Simulation summary

optB88-vdW//rev-vdW-DF2 gives RuCl2(CO)3 adsorbed on Ru(0001) precovered with 7.9 NH per nm² (1.02 nm² cell) (remark: the same calculation in rev-vdW-DF2 missed its lab check on clean surfaces; the layer rearranges into a higher form than its reference, and a lower one may exist) an adsorption energy E_ads (negative = bound) of -3.34 eV.
rev-vdW-DF2 gives Al(CH3)3* on (CH3)3CN-precovered Mo(321), 3.0 (CH3)3CN nm⁻² (1.67 nm² cell) (remark: this method missed its lab check on clean surfaces; it may split as it lands; the layer has a lower arrangement that the search missed; the search may have missed a lower arrangement of the layer) an adsorption energy E_ads (negative = bound) of -1.13 eV.
optB88-vdW//rev-vdW-DF2 gives Si3H8 adsorbed on Si-terminated C54-TiSi2(111) precovered with 5.9 I per nm² (1.36 nm² cell) (remark: the same calculation in rev-vdW-DF2 missed its lab check on clean surfaces; it may split as it lands; the layer has a lower arrangement that the search missed) an adsorption energy E_ads (negative = bound) of -0.65 eV.
rev-vdW-DF2//r2SCAN+rVV10 predicts that MoF6 on hydroxylated β-Ga2O3(010) with 5.8 nm⁻² terminal and 5.8 nm⁻² bridging OH (coverage 0.73 per nm², intact) (remark: not checked against measurements; at best metastable, as a reacted form is lower in r2SCAN+rVV10; a bond of the surface opens) has an adsorption energy (negative if bound) of -0.83 eV.